First-principles data

We ran r²SCAN+rVV10 on C6H6CdN4O4 [P-1] and found that its mean electron effective mass is 6.60 electron masses.
We ran r2SCAN on Sr2TiGeO6 [Fm-3m] and found that its mean electron effective mass is 2.30 electron masses.
We ran r²SCAN+rVV10 on Rb3CeSc2Te6 [C2/m] and found that its mean electron effective mass is 0.98 electron masses.
When Cs3MgBr5 [I4/mcm] is calculated with r²SCAN+rVV10, the mean electron effective mass is 0.36 electron masses.
We ran r²SCAN+rVV10 on AgGa2Te3I [Cm] and found that its mean electron effective mass is 0.37 electron masses.
We ran r²SCAN+rVV10 on Tl2HfSb2O6 [C2/m] and found that its mean electron effective mass is 0.39 electron masses.
We ran r2SCAN on Sn15Os3O14 [Cm] and found that its mean electron effective mass is 1.10 electron masses.
When Cs2CaTe2 [Ibam] is calculated with r²SCAN+rVV10, the mean electron effective mass is 0.32 electron masses.
When LiCm5S8 [I-4] is calculated with r2SCAN, the mean electron effective mass is 0.80 electron masses.
We ran r2SCAN on orthorhombic perovskite BaHfS3 and found that its mean electron effective mass is 0.58 electron masses.
When Cr2S3 [R-3m] is calculated with r²SCAN+rVV10, the mean electron effective mass is 3.60 electron masses.
When BiSnSbO6 [P-31c] is calculated with r2SCAN, the mean electron effective mass is 0.47 electron masses.
We ran r²SCAN+rVV10 on C8H8Cu2N8 [P21/c] and found that its mean electron effective mass is 2.00 electron masses.
When AcSAt [R-3m] is calculated with r²SCAN+rVV10, the mean electron effective mass is 1.20 electron masses.
We ran r²SCAN+U on Ca2VO3 [Immm] and found that its mean electron effective mass is 1.30 electron masses.
We ran r2SCAN on Yb6IrO12 [R-3] and found that its mean electron effective mass is 6.30 electron masses.
We ran r²SCAN+U on MgFe2Mo2O8Cl2 [C2/m] and found that its mean electron effective mass is 2.90 electron masses.
When Ca3BiP [Pmmn] is calculated with r²SCAN+rVV10, the mean electron effective mass is 0.49 electron masses.
When 1T-Sc2CCl2 is calculated with r²SCAN+rVV10, the mean electron effective mass is 0.62 electron masses.
We ran r2SCAN on InOF [Fddd] and found that its mean electron effective mass is 0.27 electron masses.
We ran r²SCAN+rVV10 on Tl2InP2S7 [C2/m] and found that its mean electron effective mass is 0.96 electron masses.
We ran r²SCAN+rVV10 on Ba2SrSnS4 [Imma] and found that its mean electron effective mass is 0.52 electron masses.
When Tl3VO4 [Imm2] is calculated with r2SCAN, the mean electron effective mass is 1.10 electron masses.
When Tl2MgF8 [C2/m] is calculated with r2SCAN, the mean electron effective mass is 0.49 electron masses.